{"formula": "amorphous Ge46Ga12As11Se31", "xc": "r²SCAN+rVV10", "remark": "a learned potential made the glass", "density ρ [g/cc]": 5.023, "Young's modulus [GPa]": 50.5, "mean coordination number": 3.43, "mean bond length [Å]": 2.480, "formation energy [eV per atom]": -0.110}
{"formula": "amorphous Si94Na6 oxide", "xc": "r²SCAN+rVV10", "remark": "a learned potential made the glass", "density ρ [g/cc]": 2.234, "Young's modulus [GPa]": 67.4, "mean coordination of the cations": 4.04, "mean bond length [Å]": 1.679, "formation energy [eV per atom]": -2.94}
{"formula": "amorphous Mg/Hf-doped Ta₂O₅ (12 cation % Mg and 6 cation % Hf)", "xc": "r²SCAN+rVV10", "remark": "a learned potential made the glass", "density ρ [g/cc]": 7.159, "Young's modulus [GPa]": 90.1, "mean coordination of the cations": 5.57, "mean bond length [Å]": 1.976, "formation energy [eV per atom]": -3.07}
{"formula": "amorphous Ge25Sb24Se37.7Te13.3", "xc": "a learned potential", "density ρ [g/cc]": 5.127, "atom density [atoms/nm³]": 32.81, "mean coordination number": 2.933}
{"formula": "amorphous germanium-silicon-tellurium-selenium (18 at.% Ge, 9 at.% Si, 59.9 at.% Te and 13.1 at.% Se)", "xc": "a learned potential", "density ρ [g/cc]": 4.835, "atom density [atoms/nm³]": 28.45, "mean coordination number": 2.609}
{"formula": "amorphous B-K-Si-O (cation ratio B:K:Si = 66:18:16)", "xc": "r²SCAN+rVV10", "remark": "a learned potential made the glass", "density ρ [g/cc]": 2.124, "Young's modulus [GPa]": 28.8, "mean coordination of the cations": 4.18, "mean bond length [Å]": 1.949, "formation energy [eV per atom]": -2.60}
{"formula": "amorphous Ta-Ti-Nb-O (cation ratio Ta:Ti:Nb = 40:39:21)", "xc": "r²SCAN+rVV10", "remark": "a learned potential made the glass", "density ρ [g/cc]": 5.684, "Young's modulus [GPa]": 90.8, "mean coordination of the cations": 5.55, "mean bond length [Å]": 1.942, "formation energy [eV per atom]": -3.07}
{"formula": "amorphous Hf52Si27Ta11Zr10 oxide", "xc": "r²SCAN+rVV10", "remark": "a learned potential made the glass", "density ρ [g/cc]": 6.939, "Young's modulus [GPa]": 113, "mean coordination of the cations": 5.67, "mean bond length [Å]": 2.004, "formation energy [eV per atom]": -3.41}
{"formula": "amorphous Zr94Hf6 oxide", "xc": "r²SCAN+rVV10", "remark": "a learned potential made the glass", "density ρ [g/cc]": 5.757, "Young's modulus [GPa]": 138, "mean coordination of the cations": 6.57, "mean bond length [Å]": 2.132, "formation energy [eV per atom]": -3.66}
{"formula": "cobalt-nickel-tantalum-zirconium glass (56 at.% Co, 16 at.% Ni, 16 at.% Ta and 12 at.% Zr)", "xc": "r2SCAN meta-GGA", "remark": "a learned potential made the glass", "density ρ [g/cc]": 10.37, "mean coordination number": 12.3, "mean bond length [Å]": 2.655, "formation energy [eV per atom]": -0.0450}
{"formula": "amorphous Ge-Si-Ti-Bi-O (cation ratio Ge:Si:Ti:Bi = 64:21:9:6)", "xc": "r²SCAN+rVV10", "remark": "a learned potential made the glass", "density ρ [g/cc]": 3.593, "Young's modulus [GPa]": 44.5, "mean coordination of the cations": 4.07, "mean bond length [Å]": 1.753, "formation energy [eV per atom]": -2.10}
{"formula": "amorphous In32Zn31Sn24Zr13 oxide", "xc": "r²SCAN+rVV10", "remark": "a learned potential made the glass", "density ρ [g/cc]": 6.325, "Young's modulus [GPa]": 113, "mean coordination of the cations": 5.42, "mean bond length [Å]": 2.091, "formation energy [eV per atom]": -2.00}